Computed values

| Compound | Symmetry | System | Method | Remark | Density of states within about 0.4 eV of the Fermi level [states/eV per atom] |
|---|---|---|---|---|---|
| tetragonal GeLaPt₂Si | P4/nmm | - | GGA-PBE | - | 0.516 |
| hexagonal Cr₂Nb | P6₃/mmc | - | r²SCAN | - | 0.950 |
| W | - | Nb on a lattice site, x_Nb = 12.5% | LAK | - | 0.348 |
| gray As | - | neutral He in an interstitial position, 32-atom host supercell | GGA-PBEsol | - | 0.144 |
| cubic Ni₅Zr | F-43m | - | optB88-vdW | doubtful | 1.047 |
| tetragonal AlZr₂ | I4/mcm | neutral N in an interstitial position, 24-atom host supercell | GGA-PBE | - | 0.963 |
| rock-salt NbC | Fm-3m | Cl substituting for C, 6.25% Cl | LDA | - | 0.335 |
| tetragonal CNTaTi | P4/mmm | Sb replacing Ti, 1 of 8 replaced | GGA-PBE | - | 0.331 |
| monoclinic HfN₆Nb₃Ta₂ | Pm | neutral Ta on the Nb site (site 2 of 3), 24-atom host supercell | GGA-PBEsol | - | 0.271 |
| hexagonal Co₃GaHfTa | P-6m2 | - | r²SCAN | - | 1.083 |
| trigonal C₄HfMoSi₂ | P3m1 | W replacing Mo, 1 of 4 replaced | GGA-PBE | - | 0.267 |
| trigonal CoNiTe₂ | P-3m1 | Sb replacing Te, x_Sb = 16.7% | GGA-PBEsol | - | 0.797 |
| orthorhombic IrO₄Rh | Cmmm | neutral Ir vacancy, 24-atom host supercell | r²SCAN | - | 0.612 |
| orthorhombic ordered W₀.₇₅Mo₀.₂₅Si₂ | Cmmm | - | r²SCAN | - | 0.090 |
| hexagonal MoNbS₄ | P-6m2 | neutral Mo vacancy, biaxially strained by -1.2% in the (0001) plane, cell of 24 atoms | r²SCAN+D3(BJ) | - | 0.671 |
| monoclinic Au₂Ga₃Pt | C2 | - | RPBE | doubtful: the k-mesh, or the interpolation on it, may be too coarse | 0.281 |